With DFT-PBEsol, we obtain for NbCo$_3$Al$_2$ [No. 123] a volume of 12.0 Å³ per atom.
With GFN1-xTB (tight binding), we obtain for ordered Al$_{0.6}$Ga$_{0.4}$P$_{0.2}$As$_{0.8}$ [No. 44] (under an applied pressure of 2 GPa) a volume of 21.7 Å³ per atom.